Simulation summary

DD-r²SCAN run on 4H-SiC, Ga substituting for Si adjacent to a Si monovacancy (Ga_{Si}–V_{Si}), hh configuration (hexagonal Si site + hexagonal Si site), total magnetic moment 1 μB for q = 0 and 2 μB for q = -1, metastable configuration for q = -1 (remark: the same atoms are lower as another defect; may be a broken-symmetry spin state; the spin is unsure; the pair isn't bound at some charges) finished: ΔQ (0/-1) = 0.86 amu^½ Å, largest single-atom relaxation between charge states 0 and -1 = 0.15 Å
DD-r²SCAN run on diamond cubic Si, substitutional Pt adjacent to interstitial O (Pt_{Si}–O_{i}), spin state with total moment 0 μB for defect charge 0 and 1 μB for defect charge -1 finished: ΔQ (0/-1) = 1.53 amu^½ Å, largest single-atom relaxation between charge states 0 and -1 = 0.09 Å